First-principles data

Calculations on a single adsorbed iridium atom on (111)-oriented nickel strained 1.5% in biaxial tension with RPBE yield a nearest-neighbor Ni distance at the lowest-energy site of 2.34 Å, a height h at the preferred adsorption site, above the top atom of the clean surface of 1.76 Å, a Bader charge q in the most favorable site of -0.33 e, an adatom spin moment magnitude (Hirshfeld) at the preferred adsorption site of 1.59 μB and an energy in the hcp hollow less that in the fcc hollow of -0.020 eV.
With DFT (r2SCAN), we obtain for the complex formed by silicon incorporated on the indium sublattice and a vacant indium site in zinc blende indium phosphide [#216] (ground-state structure at each charge state q) a (−/2−) thermodynamic transition level above the valence band edge of 0.50 eV, a pressure derivative of the (-1/-2) level position above the valence-band maximum of -19 meV/GPa and a linear pressure coefficient of E_CBM − ε(-1/-2) of 104 meV/GPa.
With hybrid DFT (HSE06), we obtain for Oᵢ migration in zinc blende ZnTe (path: the lowest for long-range travel, charge -2) (remark: not checked against measurements) a lowest eigenvalue of the saddle-point elastic dipole tensor relative to the orientation-averaged ground state (positive for lattice expansion) of -10.4 eV, an intermediate principal component of the activation elastic dipole, saddle point minus orientation-averaged ground state (positive if it expands the crystal) of -6.6 eV and a highest principal value of the activation elastic dipole tensor (saddle point minus orientation-averaged ground state, positive for expansion) of 4.9 eV.
Calculations on polar orthorhombic (Pca21) ZrO₂ with Zn on 3.12% of the cation sites and compensating vacancies on 1.56% of the O sites (-2% biaxially strained (001) film, disorder represented by a single Zr₃₁ZnO₆₃ SQS, concerted polarization flip via Pbcm as the oxygens pass between cations from one side of their plane to the other) with DFT (PBEsol) (remark: not checked against measurements) yield a polarization reversal barrier of 110.3 meV per formula unit, an energy offset of the reversed-polarization state from the starting state, without dopant migration of 0.0 meV per formula unit and a ferroelectric polarization Ps along c, half of the total reversal 2P_s of 63.9 μC/cm2.
With RPBE on r²SCAN geometries, we obtain for scandium diffusing by the vacancy mechanism in nickel monosilicide [#62] (substitutional on the Ni site, paired with a Ni vacancy, b < a < c setting) (remark: not checked against measurements; the host rearranges differently round the pair and the lone vacancy; in the lowest pair an atom of Si has filled the Ni vacancy and left its own site empty) a solute–vacancy binding enthalpy at 0 K (positive when the pair is bound) of 0.89 eV.
Calculations on polar orthorhombic Hf₀.₅Zr₀.₅O₂ (space group Pca2_1) with 6.25% of the cations replaced by Mg and 12.5% by Ta (cell and ions relaxed to zero stress, single Hf₁₃Zr₁₃Ta₄Mg₂O₆₄ SQS cell) with DFT-LDA (remark: not checked against measurements) yield an a-axis length of 5.182 Å, a b-axis lattice constant of 4.967 Å and a unit-cell edge c of 4.995 Å.
With DFT (r2SCAN), we obtain for Au on Al's site in luzonite Ga3AlAs4 [P-43m] (an ordered alloy) (remark: the spin is unsure) a number of unpaired electrons in the -1 charge state of 1, a number of unpaired electrons in the -2 charge state of 0.0 and a m_loc(Au), q = -1, PAW-sphere projection of 0.18 μB.
Calculations on a Si vacancy near the interface of SiO2 on Si0.75Ge0.25(110) strained to Si (6.5 Å into the Si0.75Ge0.25 from interface 2, at a site bonded to 2 Ge + 2 Si) with HISS (remark: one site in one model; the same calculation in HSE06 missed its lab check) yield a spacing of the (q/q−1) and (q+1/q) charge transition levels, U_eff = ε(q/q−1) − ε(q+1/q), at q = +1 of 0.25 eV and a spacing of the (q/q−1) and (q+1/q) charge transition levels, U_eff = ε(q/q−1) − ε(q+1/q), at q = 0 of 0.78 eV.